Simulation summary

Formula & Space group & System & Method & Remark & E$_{f}$ [eV] \\
\hline
ordered Ge$_{0.5}$Si$_{2.5}$N$_{4}$ & No. 6 & neutral nitrogen vacancy defect (site 8 of 8), vs. pure elements, 28 atoms/cell & PET-OMat-S (machine-learned potential) & - & 3.06 \\
beta-Ge3N4 & P63/m & neutral Ge vacancy, 28-atom cell, N-rich & DFT-PBEsol & - & 9.09 \\
Nb2CN & P-3m1 & neutral N vacancy (site 2 of 2), 48-atom cell, from the pure elements & DFT-PBEsol & - & 3.16 \\
ordered Sn$_{0.125}$Ge$_{0.4375}$Si$_{0.4375}$ & No. 5 & neutral germanium vacancy defect (site 4 of 4), vs. pure elements, 32 atoms/cell & DFT-PBEsol & doubtful & 2.01 \\
ordered Hf$_{0.75}$Zr$_{0.25}$N & No. 123 & neutral nitrogen vacancy defect (next to 5 Hf and 1 Zr), vs. pure elements, 32 atoms/cell & DFT-PBEsol & - & 3.57 \\
Al5PSbAs3 & P1 & neutral As vacancy (site 1 of 3), 30-atom cell, from the pure elements & DFT-PBEsol & - & 3.68 \\
Si2CGe & P63mc & neutral Si-on-C antisite, 32-atom cell, from the pure elements & DFT-PBE & doubtful: it includes the strain energy of another functional's geometry & 0.00 \\
ZrPtS$_{2}$Se$_{2}$ & No. 156 & neutral selenium vacancy defect (next to 3 Pt), vs. pure elements, 24 atoms/cell & rev-vdW-DF2 & - & 2.10 \\
GaAl2As3 & I-4m2 & neutral Ga interstitial, 30-atom cell, from the pure elements & MACE-MPA-0+D3(BJ) (machine-learned potential) & - & 1.88 \\
ordered Mg$_{0.5}$Cd$_{0.5}$S & No. 166 & neutral antisite magnesium on the cadmium sublattice, vs. pure elements, 28 atoms/cell & LAK & doubtful: it includes the strain energy of another functional's geometry & -1.72 \\
PdCu$_{3}$ & No. 123 & neutral copper vacancy defect (site 1 of 2), in-plane strain: -2% biaxial, plane: (001), cell size: 32 atoms, μ_Pd at the Pd-rich limit & DFT-PBEsol & - & 1.27 \\
Nb$_{3}$AlC$_{2}$ & No. 194 & neutral aluminum vacancy defect, vs. pure elements, 48 atoms/cell & DFT-PBEsol & - & 3.29 \\
Si$_{3}$CGe$_{2}$ & No. 156 & neutral germanium vacancy defect (site 2 of 2), vs. pure elements, 24 atoms/cell & DFT-r2SCAN & doubtful: it includes the strain energy of another functional's geometry & 2.37 \\
MgHfTa$_{2}$O$_{8}$ & No. 5 & neutral tantalum vacancy defect (site 1 of 2), vs. pure elements, 24 atoms/cell & PET-OMat-S+D3(BJ) (machine-learned potential) & - & 16.34 \\
ordered GaTe$_{0.5}$Se$_{0.5}$ & No. 187 & neutral antisite tellurium on the selenium sublattice, vs. pure elements, 32 atoms/cell & SevenNet-0+D3(BJ) (machine-learned potential) & - & 0.41 \\
MnP-type PtSi & - & neutral platinum vacancy defect, 32-atom simulation cell, Si-rich chemical potentials & DFT-PBE & - & 0.33 \\
Mg$_{3}$CdZn$_{2}$O$_{6}$ & No. 156 & neutral zinc vacancy defect (site 2 of 2), vs. pure elements, 36 atoms/cell & DFT-PBEsol & doubtful: it includes the strain energy of another functional's geometry & 5.27 \\
AgCrTe$_{2}$ & No. 160 & neutral antisite tellurium on the chromium sublattice, vs. pure elements, 28 atoms/cell & DFT-PBE & - & 1.40 \\
ordered InSe$_{0.75}$S$_{0.25}$ & No. 156 & neutral sulfur vacancy defect, vs. pure elements, 32 atoms/cell & DFT (LDA) & doubtful: it includes the strain energy of another functional's geometry & 2.77 \\
IrPtSi$_{2}$ & No. 8 & neutral platinum vacancy defect (site 3 of 3), vs. pure elements, 32 atoms/cell & DFT-PBE & doubtful: it includes the strain energy of another functional's geometry & 2.04 \\
CsCl-type CsBr & No. 221 & neutral interstitial lithium, 32-atom simulation cell, Br-rich chemical potentials & DFT-PBEsol & - & 2.24 \\
MoNiP & No. 189 & neutral phosphorus vacancy defect (3-fold site), vs. pure elements, 27 atoms/cell & r2SCAN+SOC & doubtful: it includes the strain energy of another functional's geometry & 2.93 \\
In4GaAlN6 & P3m1 & neutral Ga interstitial, 36-atom cell, from the pure elements & DFT-PBE & doubtful: it includes the strain energy of another functional's geometry & 4.10 \\
InGa$_{2}$Al$_{3}$N$_{6}$ & No. 8 & neutral aluminum vacancy defect (site 2 of 3), vs. pure elements, 36 atoms/cell & DFT (LDA) & doubtful: it includes the strain energy of another functional's geometry & 9.61 \\